Simulation summary

dissociative electron attachment to gas-phase SeH(NiPr2) forming NiPr2⁻ and SeH by CCSD(T)//ωB97X-D3(BJ) (remark: not checked against measurements) => thermochemical threshold energy at 0 K 1.13 eV
gas-phase reaction e + Fe(OAc)3 → Fe(OAc)2⁻ + OAc (dissociative attachment, rearranged anion) by r2SCAN-D4//ωB97X-D3(BJ) (remark: not checked against measurements) => thermochemical threshold energy at 0 K 2.19 eV
gas-phase ion-pair formation e⁻ + MoO2H(iPr-amd) → Mo(O)H(iPr-amd)⁺ + O⁻ + e⁻, iPr-amd: N,N'-diisopropylacetamidinato by PBE0-D3(BJ)//ωB97X-D3(BJ) (remark: not checked against measurements) => thermochemical threshold energy at 0 K 11.20 eV
gas-phase dissociative electron attachment e⁻ + BMe2(OPh) → BMe2 + OPh⁻ by ωB97M-V//ωB97X-D3(BJ) (remark: not checked against measurements) => thermochemical threshold energy at 0 K 2.91 eV
gas-phase dissociative electron attachment e⁻ + TeH(NEt2) → Te(NEt2) + H⁻ by PBE0-D3(BJ)//ωB97X-D3(BJ) (remark: not checked against measurements) => thermochemical threshold energy at 0 K 1.81 eV
gas-phase ion-pair formation e⁻ + W(O)Et4 → WEt4⁺ (rearranged) + O⁻ + e⁻ by r2SCAN-D4//ωB97X-D3(BJ) (remark: not checked against measurements) => thermochemical threshold energy at 0 K 11.11 eV
gas-phase dissociative electron attachment e⁻ + MgCp(NEt2) → MgCp⁻ + NEt2 by PBE0-D3(BJ)//ωB97X-D3(BJ) (remark: not checked against measurements) => thermochemical threshold energy at 0 K 1.93 eV
gas-phase dissociative electron attachment e⁻ + Hf(NMe2)3(NSi2H6) → Hf(NMe2)2(NSi2H6)⁻ + NMe2 by r2SCAN-D4//ωB97X-D3(BJ) (remark: not checked against measurements) => thermochemical threshold energy at 0 K 3.33 eV
gas-phase dissociative electron attachment e⁻ + Zr(MeCp)Me → Zr(MeCp) + CH3⁻ by CCSD(T)//ωB97X-D3(BJ) (remark: not checked against measurements; a ground state's spin is unsure) => thermochemical threshold energy at 0 K 3.12 eV
gas-phase ion-pair formation e⁻ + PMe2(NEtMe) → PMe(NEtMe)⁺ + CH3⁻ + e⁻ by r2SCAN-D4//ωB97X-D3(BJ) (remark: not checked against measurements) => thermochemical threshold energy at 0 K 8.98 eV
the gas-phase ion-pair formation e⁻ + SiCl4(NHMe2) → SiCl3(NHMe2)⁺ + Cl⁻ + e⁻ by CCSD(T)//ωB97X-D3(BJ) (remark: not checked against measurements) => thermochemical threshold energy at 0 K 5.62 eV
gas-phase dissociative electron attachment e⁻ + GaMe2(hmds) → GaMe2 + hmds⁻, hmds: bis(trimethylsilyl)amido by ωB97M-V//ωB97X-D3(BJ) (remark: not checked against measurements) => thermochemical threshold energy at 0 K 1.54 eV
gas-phase dissociative electron attachment e⁻ + Te(tBu)Cl → Te(tBu)⁻ + Cl by PBE0-D3(BJ)//ωB97X-D3(BJ) (remark: not checked against measurements) => thermochemical threshold energy at 0 K 1.03 eV
gas-phase ion-pair formation e⁻ + NbCl4(NEtMe) → NbCl3(NEtMe)⁺ + Cl⁻ + e⁻ by ωB97M-V//ωB97X-D3(BJ) (remark: not checked against measurements) => thermochemical threshold energy at 0 K 6.40 eV
gas-phase ion-pair formation e⁻ + InMe(NMe2)2 → InMe(NMe2)⁻ + NMe2⁺ (rearranged) + e⁻ by B2GP-PLYP-D3(BJ)//ωB97X-D3(BJ) (remark: not checked against measurements) => thermochemical threshold energy at 0 K 6.64 eV
the gas-phase dissociative ionization e⁻ + NbCl5(SMe2) → NbCl4(SMe2)⁺ + Cl + 2 e⁻ by B2GP-PLYP-D3(BJ)//ωB97X-D3(BJ) (remark: not checked against measurements) => thermochemical threshold energy at 0 K 10.09 eV
gas-phase ion-pair formation e⁻ + Sb(tBu)Cl2 → Sb(tBu)Cl⁺ + Cl⁻ + e⁻ by r2SCAN-D4//ωB97X-D3(BJ) (remark: not checked against measurements) => thermochemical threshold energy at 0 K 7.54 eV
gas-phase dissociative electron attachment e⁻ + MgCp(vinyl) → MgCp + C2H3⁻ by PBE0-D3(BJ)//ωB97X-D3(BJ) (remark: not checked against measurements) => thermochemical threshold energy at 0 K 2.40 eV
gas-phase dissociative ionization e⁻ + AlMe3(thf) → AlMe3⁺ + THF + 2 e⁻, thf: tetrahydrofuran by CCSD(T)//ωB97X-D3(BJ) (remark: not checked against measurements) => thermochemical threshold energy at 0 K 9.99 eV
gas-phase dissociative ionization e⁻ + LaCl2(OEt) → LaCl(OEt) + Cl⁺ + 2 e⁻ by CCSD(T)//ωB97X-D3(BJ) (remark: not checked against measurements) => thermochemical threshold energy at 0 K 18.16 eV
gas-phase dissociative ionization e⁻ + SeH(NHtBu) → Se(NHtBu) + H⁺ + 2 e⁻ by PBE0-D3(BJ)//ωB97X-D3(BJ) (remark: not checked against measurements) => thermochemical threshold energy at 0 K 16.26 eV
gas-phase dissociative ionization e⁻ + S(NMe2)2 → S(NMe2)⁺ + NMe2 + 2 e⁻ by CCSD(T)//ωB97X-D3(BJ) (remark: not checked against measurements) => thermochemical threshold energy at 0 K 9.74 eV
gas-phase dissociative electron attachment e⁻ + WMe6 → WMe5⁻ + CH3 by CCSD(T)//ωB97X-D3(BJ) (remark: not checked against measurements) => thermochemical threshold energy at 0 K 0.60 eV
gas-phase dissociative ionization e⁻ + Fe(cod) → Fe⁺ + cod + 2 e⁻, cod: 1,5-cyclooctadiene by ωB97M-V//ωB97X-D3(BJ) (remark: not checked against measurements; spin-contaminated; a ground state's spin is unsure) => thermochemical threshold energy at 0 K 8.72 eV
gas-phase dissociative ionization e⁻ + Mg(OH)(Me-amd) → Mg(Me-amd)⁺ + OH + 2 e⁻, Me-amd: N,N'-dimethylacetamidinato by PBE0-D3(BJ)//ωB97X-D3(BJ) (remark: not checked against measurements) => thermochemical threshold energy at 0 K 10.53 eV
gas-phase dissociative ionization e⁻ + Ti(NMe2)2(OH) → Ti(NMe2)(OH) + NMe2⁺ (rearranged) + 2 e⁻ by ωB97M-V//ωB97X-D3(BJ) (remark: not checked against measurements) => thermochemical threshold energy at 0 K 9.27 eV
gas-phase dissociative electron attachment e⁻ + ZrCl4(NCMe) → ZrCl3(NCMe) + Cl⁻, NCMe: acetonitrile by ωB97M-V//ωB97X-D3(BJ) (remark: not checked against measurements) => thermochemical threshold energy at 0 K 0.93 eV
the gas-phase dissociative electron attachment e⁻ + SeCl(NiPr2) → SeCl⁻ + NiPr2 by CCSD(T)//ωB97X-D3(BJ) (remark: not checked against measurements) => thermochemical threshold energy at 0 K -0.05 eV
gas-phase dissociative electron attachment e⁻ + CrO2(OiPr)2 → CrO(OiPr)2 + O⁻ by PBE0-D3(BJ)//ωB97X-D3(BJ) (remark: not checked against measurements; the double hybrid and the other functionals disagree) => thermochemical threshold energy at 0 K 2.83 eV
the gas-phase dissociative electron attachment e⁻ + WCl4(OiPr)2 → WCl3(OiPr)2 + Cl⁻ by r2SCAN-D4//ωB97X-D3(BJ) (remark: not checked against measurements) => thermochemical threshold energy at 0 K -0.64 eV
the gas-phase dissociative electron attachment e⁻ + GaCl3(NCMe) → GaCl2(NCMe)⁻ (as loosely held pieces) + Cl, NCMe: acetonitrile by CCSD(T)//ωB97X-D3(BJ) (remark: not checked against measurements) => thermochemical threshold energy at 0 K 1.45 eV
gas-phase dissociative ionization e⁻ + Sb(tBu)Cl2 → Sb(tBu)Cl + Cl⁺ + 2 e⁻ by ωB97M-V//ωB97X-D3(BJ) (remark: not checked against measurements) => thermochemical threshold energy at 0 K 16.48 eV